First-principles data

Calculations on the gas-phase ligand exchange BCl3 + Al(N(CH3)2)3 → BCl2N(CH3)2 + Al(N(CH3)2)2Cl with transition-state theory with Eckart tunneling on ωB97M-V//ωB97X-D3(BJ) (remark: not checked against measurements; in ωB97M-V at 300 °C it's limited by collisions, so only an upper bound; overstated, as the saddle lies below the reactants; the pair may be trapped as a complex) yield a log10 of the rate constant in cm³ molecule⁻¹ s⁻¹ (100 °C, high-pressure limit) of -9.6, a log10 of the rate constant in cm³ molecule⁻¹ s⁻¹ (200 °C, high-pressure limit) of -9.5, a log10 of the rate constant in cm³ molecule⁻¹ s⁻¹ (300 °C, high-pressure limit) of -9.5 and a log10 of the rate constant in cm³ molecule⁻¹ s⁻¹ (400 °C, high-pressure limit) of -9.4.
With transition-state theory with Eckart tunneling on r²SCAN-D4//ωB97X-D3(BJ), we obtain for the gas-phase abstraction IrCl3 + SiH3 → IrCl2 + SiH3Cl (remark: not checked against measurements; in ωB97M-V at 300 °C it's limited by collisions, so only an upper bound; overstated, as the saddle lies below the reactants; strong spin-orbit coupling is left out) a log10 of the rate constant in cm³ molecule⁻¹ s⁻¹ (100 °C, high-pressure limit) of -9.4, a log10 of the rate constant in cm³ molecule⁻¹ s⁻¹ (200 °C, high-pressure limit) of -9.3, a log10 of the rate constant in cm³ molecule⁻¹ s⁻¹ (300 °C, high-pressure limit) of -9.3 and a log10 of the rate constant in cm³ molecule⁻¹ s⁻¹ (400 °C, high-pressure limit) of -9.3.
With transition-state theory with Eckart tunneling on r²SCAN-D4//ωB97X-D3(BJ), we obtain for the gas-phase reaction WF6 + Si(CH3)(OSiH3)3 → W(CH3)F5 + SiF(OSiH3)3 (second reactant: a molecular model of a methyl; surface modeled: a low-k organosilicate) (remark: not checked against measurements) a log10 of the rate constant in cm³ molecule⁻¹ s⁻¹ (100 °C, high-pressure limit) of -46.2, a log10 of the rate constant in cm³ molecule⁻¹ s⁻¹ (200 °C, high-pressure limit) of -39.9, a log10 of the rate constant in cm³ molecule⁻¹ s⁻¹ (300 °C, high-pressure limit) of -35.7 and a log10 of the rate constant in cm³ molecule⁻¹ s⁻¹ (400 °C, high-pressure limit) of -32.8.
With transition-state theory with Eckart tunneling on PW6B95-D3(BJ)//ωB97X-D3(BJ), we obtain for the gas-phase abstraction pathway from SiH3Cl + H to SiH3 + HCl (remark: a lower saddle may exist) a log10 of the rate constant in cm³ molecule⁻¹ s⁻¹ (100 °C, high-pressure limit) of -20.3, a log10 of the rate constant in cm³ molecule⁻¹ s⁻¹ (200 °C, high-pressure limit) of -18.2, a log10 of the rate constant in cm³ molecule⁻¹ s⁻¹ (300 °C, high-pressure limit) of -16.8 and a log10 of the rate constant in cm³ molecule⁻¹ s⁻¹ (400 °C, high-pressure limit) of -15.7.
Calculations on the gas-phase addition pathway from MoOCl4 + NH3 to Mo(NH2)(OH)Cl4 with transition-state theory with Eckart tunneling on r²SCAN-D4//ωB97X-D3(BJ) (remark: not checked against measurements; may be far slower at low pressure) yield a log10 of the rate constant in cm³ molecule⁻¹ s⁻¹ (100 °C, high-pressure limit) of -32.1, a log10 of the rate constant in cm³ molecule⁻¹ s⁻¹ (200 °C, high-pressure limit) of -28.2, a log10 of the rate constant in cm³ molecule⁻¹ s⁻¹ (300 °C, high-pressure limit) of -25.5 and a log10 of the rate constant in cm³ molecule⁻¹ s⁻¹ (400 °C, high-pressure limit) of -23.7.
With transition-state theory with Eckart tunneling on ωB97M-V//ωB97X-D3(BJ) (ωB97X-V for some structures), we obtain for the gas-phase oxidative addition MoCp(CO)(NO) + NH3 → MoH(NH2)Cp(CO)(NO) (remark: this method missed its lab check on rates; may be far slower at low pressure; the pair may be trapped as a complex) a log10 of the rate constant in cm³ molecule⁻¹ s⁻¹ (100 °C, high-pressure limit) of -16.0, a log10 of the rate constant in cm³ molecule⁻¹ s⁻¹ (200 °C, high-pressure limit) of -15.5, a log10 of the rate constant in cm³ molecule⁻¹ s⁻¹ (300 °C, high-pressure limit) of -15.1 and a log10 of the rate constant in cm³ molecule⁻¹ s⁻¹ (400 °C, high-pressure limit) of -14.8.
With transition-state theory with Eckart tunneling on r²SCAN-D4//ωB97X-D3(BJ), we obtain for the gas-phase abstraction Ir(EtCp)(chd) + H → Ir(cyclo[CH2CHCHCHCHCH])(EtCp) + H2 (chd: 1,3-cyclohexadiene) (remark: not checked against measurements) a log10 of the rate constant in cm³ molecule⁻¹ s⁻¹ (100 °C, high-pressure limit) of -9.5, a log10 of the rate constant in cm³ molecule⁻¹ s⁻¹ (200 °C, high-pressure limit) of -9.8, a log10 of the rate constant in cm³ molecule⁻¹ s⁻¹ (300 °C, high-pressure limit) of -9.9 and a log10 of the rate constant in cm³ molecule⁻¹ s⁻¹ (400 °C, high-pressure limit) of -10.0.
With transition-state theory with Eckart tunneling on PW6B95-D3(BJ)//ωB97X-D3(BJ), we obtain for the gas-phase oxidative addition Ru(C2H5)Cp(CO) + H2 → RuH2(C2H5)Cp(CO) (remark: the same calculation in ωB97M-V missed its lab check on rates; part of the path wasn't followed, so the barrier may be higher; a lower saddle may exist; one step's saddle wasn't found in DFT; may be far slower at low pressure) a log10 of the rate constant in cm³ molecule⁻¹ s⁻¹ (100 °C, high-pressure limit) of -18.7, a log10 of the rate constant in cm³ molecule⁻¹ s⁻¹ (200 °C, high-pressure limit) of -16.8, a log10 of the rate constant in cm³ molecule⁻¹ s⁻¹ (300 °C, high-pressure limit) of -15.6 and a log10 of the rate constant in cm³ molecule⁻¹ s⁻¹ (400 °C, high-pressure limit) of -14.7.
With transition-state theory with Eckart tunneling on PW6B95-D3(BJ)//ωB97X-D3(BJ), we obtain for the gas-phase reaction Si(CH3)3(OCH3) + SiH3OH → Si(CH3)3(OSiH3) + CH3OH (second reactant: a molecular model of a lone silanol, in its smallest model; surface modeled: silica) (remark: not checked against measurements) a log10 of the rate constant in cm³ molecule⁻¹ s⁻¹ (100 °C, high-pressure limit) of -30.2, a log10 of the rate constant in cm³ molecule⁻¹ s⁻¹ (200 °C, high-pressure limit) of -27.1, a log10 of the rate constant in cm³ molecule⁻¹ s⁻¹ (300 °C, high-pressure limit) of -25.1 and a log10 of the rate constant in cm³ molecule⁻¹ s⁻¹ (400 °C, high-pressure limit) of -23.6.
Calculations on gas-phase silyl group transfer between AlF3 and Si2H6 producing Al(SiH3)F2 and SiH3F with transition-state theory with Eckart tunneling on r²SCAN-D4//ωB97X-D3(BJ) (remark: not checked against measurements) yield a log10 of the rate constant in cm³ molecule⁻¹ s⁻¹ (100 °C, high-pressure limit) of -22.9, a log10 of the rate constant in cm³ molecule⁻¹ s⁻¹ (200 °C, high-pressure limit) of -21.0, a log10 of the rate constant in cm³ molecule⁻¹ s⁻¹ (300 °C, high-pressure limit) of -19.7 and a log10 of the rate constant in cm³ molecule⁻¹ s⁻¹ (400 °C, high-pressure limit) of -18.8.
With transition-state theory with Eckart tunneling on PW6B95-D3(BJ)//ωB97X-D3(BJ), we obtain for the gas-phase reaction Ru(tmm)(CO)2 + Si(OOH)(OSiH3)3 → RuH(OOSi(OSiH3)3)(tmm)(CO)2 (second reactant: a molecular model of a hydroperoxide; surface modeled: silica; tmm: trimethylenemethane) (remark: not checked against measurements; the pair has a much lower bound form, so the molecule may stay on the site instead) a log10 of the rate constant in cm³ molecule⁻¹ s⁻¹ (100 °C, high-pressure limit) of -25.0, a log10 of the rate constant in cm³ molecule⁻¹ s⁻¹ (200 °C, high-pressure limit) of -23.4, a log10 of the rate constant in cm³ molecule⁻¹ s⁻¹ (300 °C, high-pressure limit) of -22.3 and a log10 of the rate constant in cm³ molecule⁻¹ s⁻¹ (400 °C, high-pressure limit) of -21.5.
With transition-state theory with Eckart tunneling on PW6B95-D3(BJ)//ωB97X-D3(BJ), we obtain for the gas-phase protolysis Rh(C2H4)2(acac) + HCOOH → Rh(C2H4)2(HCOO) + Hacac (Hacac: acetylacetone (enol), acac: acetylacetonate) (remark: the same calculation in ωB97M-V missed its lab check on rates) a log10 of the rate constant in cm³ molecule⁻¹ s⁻¹ (100 °C, high-pressure limit) of -14.9, a log10 of the rate constant in cm³ molecule⁻¹ s⁻¹ (200 °C, high-pressure limit) of -14.8, a log10 of the rate constant in cm³ molecule⁻¹ s⁻¹ (300 °C, high-pressure limit) of -14.7 and a log10 of the rate constant in cm³ molecule⁻¹ s⁻¹ (400 °C, high-pressure limit) of -14.6.
Calculations on the gas-phase reaction HfCpCl3 + Si(NH2)3 → HfCpCl2 + SiCl(NH2)3 (second reactant: a molecular model of a K centre, which is a threefold Si with an unpaired electron; surface modeled: silicon nitride) with transition-state theory with Eckart tunneling on PBE0-D3(BJ)//ωB97X-D3(BJ) (remark: not checked against measurements; another of the model's groups binds in the highest saddle, which may lie too low; a far lower saddle may exist; overstated, as the saddle lies below the reactants; strong spin-orbit coupling is left out) yield a log10 of the rate constant in cm³ molecule⁻¹ s⁻¹ (100 °C, high-pressure limit) of -16.6, a log10 of the rate constant in cm³ molecule⁻¹ s⁻¹ (200 °C, high-pressure limit) of -16.7, a log10 of the rate constant in cm³ molecule⁻¹ s⁻¹ (300 °C, high-pressure limit) of -16.8 and a log10 of the rate constant in cm³ molecule⁻¹ s⁻¹ (400 °C, high-pressure limit) of -16.8.
With transition-state theory with Eckart tunneling on PW6B95-D3(BJ)//ωB97X-D3(BJ), we obtain for the gas-phase reaction WCl5 + SiH(NH2)3 → WHCl4 + SiCl(NH2)3 (second reactant: a molecular model of a hydride on nitride; surface modeled: silicon nitride) (remark: not checked against measurements; another of the model's groups binds in the highest saddle, which may lie too low; overstated, as the saddle lies below the reactants; strong spin-orbit coupling is left out) a log10 of the rate constant in cm³ molecule⁻¹ s⁻¹ (100 °C, high-pressure limit) of -17.0, a log10 of the rate constant in cm³ molecule⁻¹ s⁻¹ (200 °C, high-pressure limit) of -16.9, a log10 of the rate constant in cm³ molecule⁻¹ s⁻¹ (300 °C, high-pressure limit) of -16.8 and a log10 of the rate constant in cm³ molecule⁻¹ s⁻¹ (400 °C, high-pressure limit) of -16.7.
Calculations on the gas-phase silylation Ru(C2H5)Cp(CO)2 + SiH4 → Ru(SiH3)Cp(CO)2 + C2H6 with transition-state theory with Eckart tunneling on ωB97M-V//ωB97X-D3(BJ) (remark: not checked against measurements; part of the path wasn't followed, so the barrier may be higher) yield a log10 of the rate constant in cm³ molecule⁻¹ s⁻¹ (100 °C, high-pressure limit) of -35.7, a log10 of the rate constant in cm³ molecule⁻¹ s⁻¹ (200 °C, high-pressure limit) of -30.9, a log10 of the rate constant in cm³ molecule⁻¹ s⁻¹ (300 °C, high-pressure limit) of -27.7 and a log10 of the rate constant in cm³ molecule⁻¹ s⁻¹ (400 °C, high-pressure limit) of -25.5.
Calculations on the gas-phase formation of HfClF3 and HF from HfF4 and HCl by protonolysis with transition-state theory with Eckart tunneling on PBE0-D3(BJ)//ωB97X-D3(BJ) (remark: the same calculation in ωB97M-V missed its lab check on rates) yield a log10 of the rate constant in cm³ molecule⁻¹ s⁻¹ (100 °C, high-pressure limit) of -13.8, a log10 of the rate constant in cm³ molecule⁻¹ s⁻¹ (200 °C, high-pressure limit) of -13.5, a log10 of the rate constant in cm³ molecule⁻¹ s⁻¹ (300 °C, high-pressure limit) of -13.3 and a log10 of the rate constant in cm³ molecule⁻¹ s⁻¹ (400 °C, high-pressure limit) of -13.2.
With transition-state theory with Eckart tunneling on PW6B95-D3(BJ)//ωB97X-D3(BJ), we obtain for the vapor-phase ligand metathesis of NbCl5 with AlH(CH3)2 giving NbHCl4 and Al(CH3)2Cl (remark: not checked against measurements; in ωB97M-V at 300 °C it's limited by collisions, so only an upper bound; overstated, as the saddle lies below the reactants) a log10 of the rate constant in cm³ molecule⁻¹ s⁻¹ (100 °C, high-pressure limit) of -9.5, a log10 of the rate constant in cm³ molecule⁻¹ s⁻¹ (200 °C, high-pressure limit) of -9.4, a log10 of the rate constant in cm³ molecule⁻¹ s⁻¹ (300 °C, high-pressure limit) of -9.4 and a log10 of the rate constant in cm³ molecule⁻¹ s⁻¹ (400 °C, high-pressure limit) of -9.4.
Calculations on the gas-phase ligand exchange IrF6 + TiCl4 → IrClF5 + TiCl3F with transition-state theory with Eckart tunneling on r²SCAN-D4//ωB97X-D3(BJ) (remark: not checked against measurements; strong spin-orbit coupling is left out) yield a log10 of the rate constant in cm³ molecule⁻¹ s⁻¹ (100 °C, high-pressure limit) of -31.7, a log10 of the rate constant in cm³ molecule⁻¹ s⁻¹ (200 °C, high-pressure limit) of -27.8, a log10 of the rate constant in cm³ molecule⁻¹ s⁻¹ (300 °C, high-pressure limit) of -25.3 and a log10 of the rate constant in cm³ molecule⁻¹ s⁻¹ (400 °C, high-pressure limit) of -23.5.
With transition-state theory with Eckart tunneling on PBE0-D3(BJ)//ωB97X-D3(BJ), we obtain for the vapor-phase ligand metathesis of TaBr5 with Si2H6 giving TaHBr4 and SiH3SiH2Br (remark: not checked against measurements) a log10 of the rate constant in cm³ molecule⁻¹ s⁻¹ (100 °C, high-pressure limit) of -23.1, a log10 of the rate constant in cm³ molecule⁻¹ s⁻¹ (200 °C, high-pressure limit) of -21.3, a log10 of the rate constant in cm³ molecule⁻¹ s⁻¹ (300 °C, high-pressure limit) of -20.1 and a log10 of the rate constant in cm³ molecule⁻¹ s⁻¹ (400 °C, high-pressure limit) of -19.2.
With transition-state theory with Eckart tunneling on r²SCAN-D4//ωB97X-D3(BJ), we obtain for the gas-phase reaction SiCl3(CH2CH2CH3) + cyclo[OSiH2OSiH2OSiH2] → SiCl2(CH2CH2CH3)(OSiH2OSiH2OSiH2Cl) (second reactant: a molecular model of a siloxane ring of three Si; surface modeled: silica) (remark: not checked against measurements; part of the path wasn't followed, so the barrier may be higher) a log10 of the rate constant in cm³ molecule⁻¹ s⁻¹ (100 °C, high-pressure limit) of -32.9, a log10 of the rate constant in cm³ molecule⁻¹ s⁻¹ (200 °C, high-pressure limit) of -29.2, a log10 of the rate constant in cm³ molecule⁻¹ s⁻¹ (300 °C, high-pressure limit) of -26.8 and a log10 of the rate constant in cm³ molecule⁻¹ s⁻¹ (400 °C, high-pressure limit) of -25.0.
With transition-state theory with Eckart tunneling on PW6B95-D3(BJ)//ωB97X-D3(BJ), we obtain for the gas-phase formation of Al(NH2NH)(CH3)2 and H2 from AlH(CH3)2 and N2H4 by protonolysis (remark: the same calculation in ωB97M-V missed its lab check on rates) a log10 of the rate constant in cm³ molecule⁻¹ s⁻¹ (100 °C, high-pressure limit) of -14.7, a log10 of the rate constant in cm³ molecule⁻¹ s⁻¹ (200 °C, high-pressure limit) of -14.6, a log10 of the rate constant in cm³ molecule⁻¹ s⁻¹ (300 °C, high-pressure limit) of -14.4 and a log10 of the rate constant in cm³ molecule⁻¹ s⁻¹ (400 °C, high-pressure limit) of -14.3.
With transition-state theory with Eckart tunneling on r²SCAN-D4//ωB97X-D3(BJ), we obtain for the gas-phase reaction MoOCl4 + SiF(OH)(OSiH3)2 → MoO(OSiF(OSiH3)2)Cl3 + HCl (second reactant: a molecular model of a silanol beside a fluoride; surface modeled: silica) (remark: not checked against measurements) a log10 of the rate constant in cm³ molecule⁻¹ s⁻¹ (100 °C, high-pressure limit) of -18.1, a log10 of the rate constant in cm³ molecule⁻¹ s⁻¹ (200 °C, high-pressure limit) of -17.8, a log10 of the rate constant in cm³ molecule⁻¹ s⁻¹ (300 °C, high-pressure limit) of -17.6 and a log10 of the rate constant in cm³ molecule⁻¹ s⁻¹ (400 °C, high-pressure limit) of -17.5.
With transition-state theory with Eckart tunneling on PBE0-D3(BJ)//ωB97X-D3(BJ), we obtain for the vapor-phase ligand metathesis of Ta(CH3)3Cl2 with SiH2Cl2 giving Ta(CH3)2Cl3 and SiH2ClCH3 (remark: not checked against measurements) a log10 of the rate constant in cm³ molecule⁻¹ s⁻¹ (100 °C, high-pressure limit) of -34.6, a log10 of the rate constant in cm³ molecule⁻¹ s⁻¹ (200 °C, high-pressure limit) of -30.6, a log10 of the rate constant in cm³ molecule⁻¹ s⁻¹ (300 °C, high-pressure limit) of -27.9 and a log10 of the rate constant in cm³ molecule⁻¹ s⁻¹ (400 °C, high-pressure limit) of -25.9.
Calculations on the gas-phase ligand exchange HfCl4 + SiH2I2 → HfCl3I + SiH2ClI with transition-state theory with Eckart tunneling on PW6B95-D3(BJ)//ωB97X-D3(BJ) (remark: not checked against measurements) yield a log10 of the rate constant in cm³ molecule⁻¹ s⁻¹ (100 °C, high-pressure limit) of -25.0, a log10 of the rate constant in cm³ molecule⁻¹ s⁻¹ (200 °C, high-pressure limit) of -22.8, a log10 of the rate constant in cm³ molecule⁻¹ s⁻¹ (300 °C, high-pressure limit) of -21.4 and a log10 of the rate constant in cm³ molecule⁻¹ s⁻¹ (400 °C, high-pressure limit) of -20.4.
Calculations on the gas-phase reaction MoOF4 + cyclo[NHSiH2NHSiH2] → MoO(NHSiH2NHSiH2F)F3 (second reactant: a molecular model of a silazane ring of two Si; surface modeled: silicon nitride) with transition-state theory with Eckart tunneling on PW6B95-D3(BJ)//ωB97X-D3(BJ) (remark: not checked against measurements; a structure keeps a stray imaginary mode; overstated, as the saddle lies below the reactants) yield a log10 of the rate constant in cm³ molecule⁻¹ s⁻¹ (100 °C, high-pressure limit) of -10.1, a log10 of the rate constant in cm³ molecule⁻¹ s⁻¹ (200 °C, high-pressure limit) of -11.0, a log10 of the rate constant in cm³ molecule⁻¹ s⁻¹ (300 °C, high-pressure limit) of -11.7 and a log10 of the rate constant in cm³ molecule⁻¹ s⁻¹ (400 °C, high-pressure limit) of -12.1.
Calculations on the abstraction Ta(CH3)3Cl2(g) + SiH3(g) → Ta(CH3)3Cl(g) + SiH3Cl(g) with transition-state theory with Eckart tunneling on PBE0-D3(BJ)//ωB97X-D3(BJ) (remark: not checked against measurements; part of the path wasn't followed, so the barrier may be higher; overstated, as the saddle lies below the reactants; strong spin-orbit coupling is left out) yield a log10 of the rate constant in cm³ molecule⁻¹ s⁻¹ (100 °C, high-pressure limit) of -11.9, a log10 of the rate constant in cm³ molecule⁻¹ s⁻¹ (200 °C, high-pressure limit) of -12.2, a log10 of the rate constant in cm³ molecule⁻¹ s⁻¹ (300 °C, high-pressure limit) of -12.3 and a log10 of the rate constant in cm³ molecule⁻¹ s⁻¹ (400 °C, high-pressure limit) of -12.4.
Calculations on the vapor-phase ligand metathesis of RuCl2(CO)3 with BH3 giving RuHCl(CO)3 and BH2Cl with transition-state theory with Eckart tunneling on PBE0-D3(BJ)//ωB97X-D3(BJ) (remark: not checked against measurements; in ωB97M-V at 300 °C it's limited by collisions, so only an upper bound; overstated, as the saddle lies below the reactants) yield a log10 of the rate constant in cm³ molecule⁻¹ s⁻¹ (100 °C, high-pressure limit) of -9.2, a log10 of the rate constant in cm³ molecule⁻¹ s⁻¹ (200 °C, high-pressure limit) of -9.2, a log10 of the rate constant in cm³ molecule⁻¹ s⁻¹ (300 °C, high-pressure limit) of -9.1 and a log10 of the rate constant in cm³ molecule⁻¹ s⁻¹ (400 °C, high-pressure limit) of -9.1.
Calculations on the gas-phase abstraction pathway from MoO2Br2 + H to MoO2Br + HBr with transition-state theory with Eckart tunneling on CCSD(T)//ωB97X-D3(BJ) (remark: not checked against measurements; a far lower saddle may exist; another path may be far faster; its basis overbinds saddles with such heavy atoms, so the barrier is probably too low) yield a log10 of the rate constant in cm³ molecule⁻¹ s⁻¹ (100 °C, high-pressure limit) of -14.7, a log10 of the rate constant in cm³ molecule⁻¹ s⁻¹ (200 °C, high-pressure limit) of -13.9, a log10 of the rate constant in cm³ molecule⁻¹ s⁻¹ (300 °C, high-pressure limit) of -13.3 and a log10 of the rate constant in cm³ molecule⁻¹ s⁻¹ (400 °C, high-pressure limit) of -12.9.
With transition-state theory with Eckart tunneling on PW6B95-D3(BJ)//ωB97X-D3(BJ), we obtain for gas-phase silyl group transfer between SiH(CH3)3 and Si2H6 producing CH3Si(CH3)2SiH3 and SiH4 (remark: not checked against measurements) a log10 of the rate constant in cm³ molecule⁻¹ s⁻¹ (100 °C, high-pressure limit) of -49.9, a log10 of the rate constant in cm³ molecule⁻¹ s⁻¹ (200 °C, high-pressure limit) of -42.5, a log10 of the rate constant in cm³ molecule⁻¹ s⁻¹ (300 °C, high-pressure limit) of -37.6 and a log10 of the rate constant in cm³ molecule⁻¹ s⁻¹ (400 °C, high-pressure limit) of -34.1.
With transition-state theory with Eckart tunneling on ωB97M-V//ωB97X-D3(BJ), we obtain for the gas-phase reaction Si(CH3)2(N(CH3)2)2 + SiF(OH)(OSiH3)2 → Si(CH3)2(N(CH3)2)(OSiF(OSiH3)2) + HN(CH3)2 (second reactant: a molecular model of a silanol beside a fluoride; surface modeled: silica) (remark: not checked against measurements; part of the path wasn't followed, so the barrier may be higher) a log10 of the rate constant in cm³ molecule⁻¹ s⁻¹ (100 °C, high-pressure limit) of -21.1, a log10 of the rate constant in cm³ molecule⁻¹ s⁻¹ (200 °C, high-pressure limit) of -20.5, a log10 of the rate constant in cm³ molecule⁻¹ s⁻¹ (300 °C, high-pressure limit) of -20.1 and a log10 of the rate constant in cm³ molecule⁻¹ s⁻¹ (400 °C, high-pressure limit) of -19.8.
Calculations on the gas-phase oxidative addition Rh(C2H4)2(acac) + H2O → RhH(C2H4)2(acac)(OH) (acac: acetylacetonate) with transition-state theory with Eckart tunneling on ωB97M-V//ωB97X-D3(BJ) (remark: this method missed its lab check on rates; may be far slower at low pressure) yield a log10 of the rate constant in cm³ molecule⁻¹ s⁻¹ (100 °C, high-pressure limit) of -35.5, a log10 of the rate constant in cm³ molecule⁻¹ s⁻¹ (200 °C, high-pressure limit) of -30.9, a log10 of the rate constant in cm³ molecule⁻¹ s⁻¹ (300 °C, high-pressure limit) of -27.8 and a log10 of the rate constant in cm³ molecule⁻¹ s⁻¹ (400 °C, high-pressure limit) of -25.6.
With transition-state theory with Eckart tunneling on ωB97M-V//ωB97X-D3(BJ), we obtain for the gas-phase addition pathway from RuOF4 + HCl to Ru(OH)ClF4 (remark: not checked against measurements; spin-contaminated; needs a change of spin, so may be far slower; may be far slower at low pressure) a log10 of the rate constant in cm³ molecule⁻¹ s⁻¹ (100 °C, triplet path, high-pressure limit) of -29.8, a log10 of the rate constant in cm³ molecule⁻¹ s⁻¹ (200 °C, triplet path, high-pressure limit) of -26.1, a log10 of the rate constant in cm³ molecule⁻¹ s⁻¹ (300 °C, triplet path, high-pressure limit) of -23.6 and a log10 of the rate constant in cm³ molecule⁻¹ s⁻¹ (400 °C, triplet path, high-pressure limit) of -21.8.